Simulation summary

r²SCAN+SOC predicts that hexagonal Na3Sr3AsSb2 in P-62m (at 4.5 GPa) has a volume of 27.3 Å³/atom.

HISS predicts that tetragonal Ta4Ru3Al in P4/mmm has a calculated band gap of 0.00 eV.

mBEEF gives tetragonal Mg2TaPt3 in P4/mmm a density of states within about 0.2 eV of the Fermi level of 0.381 states/eV per atom.

r²SCAN+rVV10 predicts that trigonal WMo2O8 in P-3m1 has a formation energy of -2.07 eV/atom.

MACE-MPA-0 (machine-learned potential) gives monoclinic Ag2HgSiSeTe3 in Cm a lowest optical phonon at the zone centre (negative if imaginary) of 20.95 cm⁻¹.

r2SCAN predicts that Y2ScRh3Ni3In3 in Imm2 (+1% biaxial strain in the (010) plane) has a volume of 17.2 Å³/atom.

r2SCAN gives triclinic Cd4Hg2S4TeSe in P1 (+3% biaxial strain in the (001) plane) a volume of 28.5 Å³/atom.

HSE06 gives tetragonal BaAu2Ga2 in I4/mmm a calculated band gap of 0.00 eV.

r2SCAN gives rhombohedral Cd4Hg3S6Se in R3m (at 1 GPa) a lattice constant a of 4.175 Å, a lattice constant c of 71.54 Å, a density of 6.103 g/cm³, a mean distance to the nearest neighbour of 2.546 Å, a shortest distance from Cd to its first shell of neighbours of 2.534 Å and a longest distance from Cd to its first shell of neighbours of 2.543 Å.

LDA predicts that monoclinic Se in C2/m (remark: without LO-TO splitting) has a highest zone-center phonon frequency of 358 cm-1. In the lab, Se (trigonal, P3121) shows a highest zone-centre phonon of 237 cm⁻¹ (A1 mode, Raman scattering).

PET-OMat-S (machine-learned potential) gives tetragonal InGaAl2Sb4 in I-4 (remark: without LO-TO splitting) a highest zone-center phonon frequency of 304 cm-1.

r²SCAN+rVV10 gives orthorhombic W3Mn in Cmmm a density of states within about 0.2 eV of the Fermi level of 0.612 states/eV per atom, a mean Fermi velocity of 4.740 10⁵ m/s, a spin polarisation near the Fermi level of -2.45 % and a largest spin moment on one atom of 2.826 μB.

PBEsol predicts that orthorhombic Hg4STe3 in Pmm2 has a bulk modulus of 45 GPa.

PET-OMAD-S (machine-learned potential) predicts that trigonal Sc3As2S in P-3m1 (+3.6% biaxial strain in the (0001) plane, other dimensions held) has a lowest optical phonon at the zone centre (negative if imaginary) of 107.8 cm⁻¹.

PBEsol predicts that cubic BaNa2Mg in Fm-3m has an elastic constant C44 of 7.10 GPa, a Drude plasma energy (mean over directions) of 3.381 eV, a resistivity times mean free path, ρλ (mean over directions) of 21.34 10⁻¹⁶ Ω m² and a Poisson's ratio (Hill average) of 0.361.

r2SCAN predicts that monoclinic K2S2O5 in P21/m (-2.25% biaxial strain in the (001) plane, other dimensions held) has a lowest optical phonon at the zone centre (negative if imaginary) of 58.20 cm⁻¹.

r2SCAN gives tetragonal Ni2CuGa4 in I4/mmm a density of 8.041 g/cm³, a mean distance to the nearest neighbour of 2.489 Å, a lattice constant a of 5.769 Å, a lattice constant c of 5.706 Å and a mean distance from the Ga site to its 12 nearest neighbours of 2.682 Å.

PET-MAD-S 1.6+D3(BJ) (machine-learned potential) gives monoclinic O in C2/m a volume of 12.1 Å³/atom.

LDA predicts that tetragonal SnGe3Si6 in I-4m2 (remark: without LO-TO splitting) has a highest zone-center phonon frequency of 477 cm-1.

HSE06 gives cubic CoPdAs in F-43m (remark: doubtful: a missing or small moment may come from starting with too little spin, or none) a bulk modulus of 174 GPa.

r2SCAN gives monoclinic Rb2KInI4 in P2/m a lowest optical phonon at the zone centre (negative if imaginary) of 22.83 cm⁻¹, a mean electronic relative permittivity of 3.257 and a long-wavelength refractive index (mean over directions) of 1.805.

PBEsol predicts that tetragonal TiMoCN in I-4m2 has a lowest optical phonon at the zone centre (negative if imaginary) of 83.16 cm⁻¹.

PBEsol gives orthorhombic AgAlSTe in I212121 a formation energy of -0.49 eV/atom.

HSE06 predicts that rhombohedral MgGeS3 in R-3 has a formation energy of -0.70 eV/atom.